BaAg₂As₂ (barium silver arsenide) (space group I4/mmm), +0.8% uniaxial deformation along [001] / r²SCAN / mean lateral strain ε_lat: -0.301 %
Mn3CoFe6Ni6 (space group I4mm), +3% uniaxial strain along [001] / GGA-PBEsol / mean lateral strain ε_lat: -0.806 %
Cd₄MgS₃Te₂ (space group R3m), -3% uniaxial deformation along [0001] / HSE / mean lateral strain ε_lat: 0.902 %
hexagonal Mn3Ge (space group P63/mmc), -0.75% uniaxial strain along [0001] / r²SCAN / mean lateral strain ε_lat: 0.175 %
intermetallic Zr₃Co₂Cu₃ (space group P6̄2m), -0.75% uniaxial deformation along [0001] / r²SCAN / mean lateral strain ε_lat: 0.295 %
In₂AlGaSe₆ (indium aluminum gallium selenide) (space group R3m), -0.75% uniaxial deformation along [112̄0] / r2SCAN+D3(BJ) / mean lateral strain ε_lat: 0.195 %
SrIr₂P₂ (strontium iridium phosphide) (space group I4/mmm), +3% uniaxial deformation along [110] / r²SCAN / mean lateral strain ε_lat: -0.781 %
1:2 ordered perovskite barium nickel niobate, -2.25% uniaxial deformation along [112̄0] / r²SCAN / mean lateral strain ε_lat: 0.596 %
Sb₂Ga₂SSe₅ (space group P3̄m1), +0.5% uniaxial deformation along [112̄0] / r2SCAN+D3(BJ) / mean lateral strain ε_lat: -0.148 %
ferroelectric lithium tantalate (space group R3c), +2% uniaxial deformation along [11̄00] / HSE / mean lateral strain ε_lat: -0.367 %
tetragonal lead tungstate, +1% uniaxial deformation along [001] / HSE / mean lateral strain ε_lat: -0.281 %
BaSn2Te3 (space group P-3m1), +2.4% uniaxial strain along [0001] / HSE / mean lateral strain ε_lat: -0.846 %
beta-tungsten disilicide, +1.6% uniaxial deformation along [11̄00] / r²SCAN / mean lateral strain ε_lat: -0.310 %
intermetallic Zn₄Cu₃ (space group I4/mmm), -1.5% uniaxial deformation along [110] / r²SCAN / mean lateral strain ε_lat: 0.593 %
RhPdAs (rhodium palladium arsenide) (space group P6̄2m), +1% uniaxial deformation along [0001] / r²SCAN / mean lateral strain ε_lat: -0.327 %
Hf2N (space group I41/amd), +0.8% uniaxial strain along [110] / r²SCAN / mean lateral strain ε_lat: -0.259 %
Fe5Pt4Ni (space group P4/mmm), +0.75% uniaxial strain along [001] / GGA-PBEsol / mean lateral strain ε_lat: -0.224 %
Sr₂MgH₆ (strontium magnesium hydride) (space group P3̄m1), +2% uniaxial deformation along [112̄0] / HSE / mean lateral strain ε_lat: -0.334 %
Cs2Hg2Br2I3Cl (space group Pm), +1.6% uniaxial strain along [001] / r²SCAN / mean lateral strain ε_lat: -0.188 %
TiPdGe (titanium palladium germanide) (space group P6̄2m), +2% uniaxial deformation along [11̄00] / r²SCAN / mean lateral strain ε_lat: -0.694 %
ThCr2Si2-type Cu₂BaS₂, +0.75% uniaxial deformation along [110] / r²SCAN / mean lateral strain ε_lat: -0.264 %
tetragonal dichromium boride, +1% uniaxial deformation along [001] / r²SCAN / mean lateral strain ε_lat: -0.280 %
NbHfS₃Te (space group P3m1), -1.5% uniaxial deformation along [11̄00] / r2SCAN+rVV10 / mean lateral strain ε_lat: 0.343 %
intermetallic MoRh₃Al₂ (space group P4/mmm), -1.5% uniaxial deformation along [001] / r²SCAN / mean lateral strain ε_lat: 0.455 %
intermetallic RuAl₂ (space group I4/mmm), +0.5% uniaxial deformation along [001] / r²SCAN / mean lateral strain ε_lat: -0.125 %
hafnium monoxide (HfO) (space group P6̄2m), -2% uniaxial deformation along [112̄0] / r²SCAN / mean lateral strain ε_lat: 0.489 %
Sr3TiAl2O9 (space group P-3m1), +2% uniaxial strain along [0001] / r²SCAN / mean lateral strain ε_lat: -0.463 %
intermetallic Zr₂Ta₃Cr (space group R3̄m), +1.2% uniaxial deformation along [11̄00] / r²SCAN / mean lateral strain ε_lat: -0.400 %
Nb5WCo4 (space group P4/mmm), +0.75% uniaxial strain along [001] / r²SCAN / mean lateral strain ε_lat: -0.229 %
L10 IrTi, -0.8% uniaxial deformation along [110] / r²SCAN / mean lateral strain ε_lat: 0.300 %
InGaWO6 (space group P-31c), -1.5% uniaxial strain along [0001] / HSE / mean lateral strain ε_lat: 0.365 %
DyPtSb (dysprosium platinum antimonide) (space group I4̄m2), +2% uniaxial deformation along [001] / GGA-PBEsol / mean lateral strain ε_lat: -0.603 %